Calculated properties

We ran DFT (r2SCAN) on a neutral As-on-Al antisite (next to 2 As and 2 P) in Al3P2As (space group C222) (24-atom cell, from the pure elements) (remark: doubtful: it includes the strain energy of another functional's geometry) and found that its defect formation energy is 2.93 eV. We ran HSE06@PBE on a nanosheet of SnPt2S6 (space group #12) (2 layers) and found that its calculated band gap is 2.10 eV. When substitutional indium on the aluminum site in vanadium aluminum carbide MAX phase (space group #194) (1 in 8) is calculated with DFT (r2SCAN), the substitution energy is 0.89 eV. When the neutral phosphorus vacancy (next to 2 Nb and 4 Ta) in TaNbP2 (space group #44) (36-atom cell, from the pure elements) is calculated with SevenNet-0 (machine-learned potential), the defect formation energy is 2.95 eV. When Mn3FeRu2As3 (space group #38) is calculated with DFT (LDA), the calculated band gap is 0.00 eV. When the (001) facet of AuAg3 (space group #59) (5.0 Å film) is calculated with PET-OMat-S (machine-learned potential), the surface energy is 0.72 J/m². We ran DFT (PBE) on the (110) facet of fct CoPt (9.5 Å film) and found that its mean distance to the nearest neighbour is 2.607 Å, its distance between the film's outermost nuclei is 7.584 Å and its shortest distance between two atoms is 2.583 Å. When the neutral palladium vacancy in merenskyite (palladium ditelluride) (27-atom cell) is calculated with DFT (PBEsol), the mean outward shift of the defect site's first shell of neighbours is 0.169 Å and the largest shift of a host atom is 0.169 Å. We ran AM05 on Al2AsSb (space group #8) and found that its calculated band gap is 0.66 eV. When the (11-20) facet of In3GaN4 (space group #160) (8.6 Å film) is calculated with PBEsol+D3 (remark: doubtful: it includes the strain energy of another functional's geometry), the surface energy is 1.63 J/m². We ran DFT (LDA) on the (110) facet of β-LiAg (space group #221) (9.0 Å film) (remark: doubtful: it includes the strain energy of another functional's geometry) and found that its surface energy is 0.79 J/m². When substitutional platinum on the iron site in B2 CoFe (space group #221) (1 in 16) is calculated with SevenNet-0 (machine-learned potential), the substitution energy is 0.46 eV. When a nanosheet of 1T-hafnium diselenide (3 layers) is calculated with PBE+D3(BJ), the ionization potential is 5.43 eV. When tetragonal strontium hafnate is calculated with HSE06@PBE, the calculated band gap is 5.84 eV. When SrHfO3 (cubic perovskite, Pm-3m) is measured, the band gap is 6.1 eV. When TiMo2RuN2 (space group #44) is calculated with DFT (PBE), the density of states within about 0.4 eV of the Fermi level is 0.570 states/eV per atom. We ran DFT (LDA) on PdNiGaAs (space group Pmn21) and found that its calculated band gap is 0.00 eV. When the (11-20) facet of CaCd2As2 (space group #164) (4.5 Å film) is calculated with DFT (PBE), the electron affinity is 3.65 eV. We ran PBE+D3(BJ) on the neutral boron vacancy in Al3BP4 (space group #8) (32-atom cell, from the pure elements) (remark: doubtful: it includes the strain energy of another functional's geometry) and found that its defect formation energy is 1.84 eV. We ran SCAN on substitutional boron on the aluminum site (next to 9 Al and 3 Cu) in CuAl3 (space group #12) (1 in 27) and found that its density of states within about 0.4 eV of the Fermi level is 0.350 states/eV per atom. We ran DFT (PBE) on the (11-20) facet of TaNbC2 (space group #166) (4.7 Å film) and found that its density of states within about 0.2 eV of the Fermi level is 0.553 states/eV per atom. When a nanosheet of Sc2SeTeS is calculated with DFT (PBEsol), the mean distance to the nearest neighbour is 2.622 Å, the height between the outermost atoms is 6.738 Å, the lattice constant a is 3.853 Å, the lattice constant b is 6.690 Å, the mean distance from Te to its 3 nearest neighbours is 2.846 Å and the mean distance from S to its 3 nearest neighbours is 2.631 Å. When Sb2S3 (space group Pnma) is calculated with r2SCAN+D3(BJ) (remark: doubtful: it includes the strain energy of another functional's geometry), the energy of formation is -0.37 eV per atom. When it is measured, the formation enthalpy is -141.8 kJ/mol (298 K). We ran MEAM (force field) on MnFe2 (space group #65) and found that its shear modulus (Hill average) is 74.24 GPa and its Young's modulus (Hill average) is 193.1 GPa. When the (110) facet of HfTiGe2Si2 (space group #22) (6.5 Å film) is calculated with PET-OMat-S (machine-learned potential), the surface energy is 1.42 J/m².